Computed values

| Compound | Space group | Case | Method | Result | observed |
|---|---|---|---|---|---|
| Rb3FeCl5 | Cmcm | - | r²SCAN+U+rVV10 | crystallographic density Dx 3.25 g/cm³; decomposition energy ΔEd (compound minus competing phases) 65 meV atom⁻¹ | - |
| Hg2SnSe4 | Pmn21 | - | r²SCAN+rVV10 | crystallographic density Dx 6.94 g/cm³; cohesion energy 2.56 eV/atom | Hg2SnSe4 (thiogallate (defect chalcopyrite), I-4): density = 7.03 g/cm³ (directly measured density) |
| ThCrP | P4/nmm | - | r2SCAN meta-GGA | crystallographic density Dx 8.71 g/cm³; decomposition energy ΔEd (compound minus competing phases) 321 meV atom⁻¹; cohesion energy 5.11 eV/atom; density of states at the Fermi level 0.14 per eV per atom | - |
| LiNb₂B₆H₂ | Amm2 | no spin | r2SCAN meta-GGA | crystallographic density Dx 4.23 g/cm³; cohesion energy 5.60 eV/atom; density of states at the Fermi level 0.29 per eV per atom | - |
| K₄PbO₄ | P1̄ | - | DFT (PBE) | crystallographic density Dx 3.49 g/cm³; cohesion energy 3.31 eV/atom | - |
| rock-salt ErP | - | - | r2SCAN meta-GGA | crystallographic density Dx 7.48 g/cm³; density of states at the Fermi level 0.08 per eV per atom | density = 7.472 g/cm³ (X-ray) |
| CdCl2-type CoCl₂ | - | - | r²SCAN+rVV10 | crystallographic density Dx 3.51 g/cm³; decomposition energy ΔEd (compound minus competing phases) -230 meV atom⁻¹; cohesion energy 3.61 eV/atom | density = 3.36 g/cm³ (hexagonal, 298 K), cohesive energy = 3.47 eV per atom |
| Sr₂FeRhO₆ | C2/m | - | r²SCAN+U | crystallographic density Dx 5.93 g/cm³; decomposition energy ΔEd (compound minus competing phases) -24 meV atom⁻¹; density of states at the Fermi level 0.28 per eV per atom | - |